scandium (P6_3/mmc), cleavage fracture on (10-10) planes, fracture between adjacent planes of atoms initially 1.92 Å apart
functional: PBEsol on rescaled r2SCAN geometries
remark: not checked against measurements
relaxed work of separation (both faces together, in the 1×1 cell): 2.64 J/m²
rigid work of separation (both faces together, unrelaxed): 2.74 J/m²
peak traction (in rigid separation, estimated at r2SCAN's peak opening): 12.1 GPa

wurtzite zinc oxide, Pd at the Zn position (Pd(Zn)), charge -1, spin 1/2, about Cs symmetry, nucleus: O with 3 Zn at 1.93 Å and 1 Pd at 2.31 Å, 2.31 Å from the atom with the most spin
functional: PBEsol on HSE06 geometries
isotropic ¹⁷O hyperfine coupling a: -52.7 MHz
axial ¹⁷O hyperfine coupling b (A∥ = a + 2b): -14.8 MHz
quadrupole coupling eQVzz/h of ¹⁷O: 1.21 MHz
net spin on the atom (in its Voronoi cell): 0.096 electrons

subsurface Cl_i at the Ni-terminated δ-Ni2Si(100) surface, axes b < a < c, 1.9 Cl atoms/nm², most stable site 2.15 to 4.3 Å deep
functional: rev-vdW-DF2
remark: a whole plane shifted sideways, so it may depend on the slab's size; metastable, as a structure with a displaced host atom lies over 1 eV lower
largest displacement of a host atom: 0.97 Å
strain energy of the host lattice: 4.99 eV

4H-SiC (P63mc), Al on Si's site next to F on C's site, 4H polytype, charge +1, spin 1/2, on the hexagonal site of Si and the quasi-cubic site of C, about Cs symmetry, nucleus: Si with 4 C at 1.87 to 1.89 Å, 3.08 Å from the atom with the most spin
functional: PBEsol on HSE06 geometries
remark: this charge is never the stable one
net spin on the atom (in its Voronoi cell): 0.010 electrons

amorphous In-Ga oxide (In:Ga = 1:1), O atom (bonded to 1 In and 2 Ga; 3.07 Å from the defect) (the lower in coupling of 2 such) at interstitial H (charge -1; as H on metal; nearest metals Ga at 1.5 Å, In at 2.3 Å, Ga at 3.2 Å, In at 3.3 Å and Ga at 3.3 Å)
functional: DFT (r2SCAN)
remark: such values missed their lab check; a learned potential made the glass; usually not the lowest form at this charge
quadrupole coupling C_Q of ¹⁷O: 4.69 MHz
field-gradient asymmetry η: 0.17

amorphous Si2N2O, reaction Si-O + H2S → Si-SH + H-O of one molecule with one Si-O bond, at one 1.64 Å bond picked as typical, with the attacked Si bonded to 1 O and 3 N, and the leaving O to 2 Si at an angle of 114° to the bond
functional: rev-vdW-DF2 on r2SCAN+rVV10 geometries
remark: barely checked against measurements; a learned potential made the glass; other bonds change too; probably about 0.2 eV too low, to judge by coupled cluster on molecules; the highest of 2 saddles; includes the molecule's move from another atom, where it may react more easily; the attacked bond doesn't fully break
activation barrier (from the molecule's lowest state beside the bond): 1.92 eV

Cr adatom at a close-packed W(110) step
functional: DFT (PBEsol)
remark: functionals disagree on its spin
energy at the step's foot relative to the terrace: -0.511 eV

monoclinic HfO2 (P21/c), La on Hf's site next to interstitial Li, charge +2, spin 1, about C1 symmetry, nucleus: Li with 5 O at 1.80 to 2.26 Å and 3 Hf at 2.51 to 2.78 Å, part of the defect, 2.03 Å from the atom with the most spin
functional: hybrid DFT (HSE06)
isotropic ⁷Li hyperfine coupling a: -2.30 MHz
axial ⁷Li hyperfine coupling b (A∥ = a + 2b): -0.81 MHz
quadrupole coupling eQVzz/h of ⁷Li: 0.20 MHz
field-gradient asymmetry η: 0.55
net spin on the atom (in its Voronoi cell): -0.008 electrons
net s spin on the atom (in its PAW sphere): -0.001 electrons

amorphous InGaZnO_x (In/Ga/Zn molar ratio 3/1/2), O atom (bonded to 2 In, 1 Ga and 1 Zn; 3.72 Å from the defect) at interstitial H (charge +1; as a hydroxyl; nearest metals Zn at 2.4 Å, In at 2.5 Å, Zn at 2.7 Å, In at 2.8 Å and Ga at 2.8 Å)
functional: LAK on r2SCAN geometries
remark: such values missed their lab check; a learned potential made the glass
quadrupole coupling C_Q of ¹⁷O: 4.21 MHz

Pr-doped m-HfO2 (P21/c), 18.8 cat% Pr, with 4.69% compensating O vacancies, σ = 0, single SQS configuration, Hf26Pr6O61
functional: DFT (PBEsol)
remark: not checked against measurements; 4f levels left out
calculated band gap (counting any defect levels): 3.94 eV

hydroxylated (101) face of α-cristobalite (SiO2) bearing 4.9 Q³ silanols per nm², etch step (*NH)Si(CH3)3 + HF(g) + H2O(g) → *NH2 + H2O(g) + SiF(CH3)3(g) (HF breaking the last Si-N back bond, with H2O as the proton's relay), supercell cross-section 1.63 nm²
functional: HSE06-D3(BJ)//r2SCAN+rVV10 with a CCSD(T) cluster correction
remark: not checked against measurements; a proton is already shared or passed in the adsorbed state
co-adsorption energy of both molecules before reaction (negative if bound): -1.32 eV

free-standing TiO2(110) thin film (rutile, P42/mnm, 6 cation layers), unpassivated slab, 2×1 in-plane supercell, 1 Hf in place of Ti per 38 Å², dopants mid-slab
functional: r2SCAN+rVV10
remark: not checked against measurements
mean change on doping in the bond vectors of cation layer 1 (counted from the surface, mean of both faces): 0.01 Å
mean change on doping in the bond vectors of cation layer 2 (counted from the surface, mean of both faces): 0.01 Å
mean change on doping in the bond vectors of cation layer 3 (counted from the surface, mean of both faces): 0.05 Å